Calculated properties

According to r2SCAN + spin-orbit coupling, Bi3NbO7 (P-1) has a r2SCAN-calculated gap including spin-orbit effects of 2.51 eV.
At the DFT-r2SCAN level, KCdPO4 (Cmcm) shows a Vzz at the K nucleus of 2.37 ×10²¹ V/m², an EFG asymmetry (K) of 0.37, an absolute value of eQV_zz/h at the potassium nucleus of 3.46 MHz, a highest nuclear quadrupole resonance frequency of potassium of 1.77 MHz, a Vzz at the Cd nucleus of -13.4 ×10²¹ V/m² and an EFG asymmetry (Cd) of 0.41.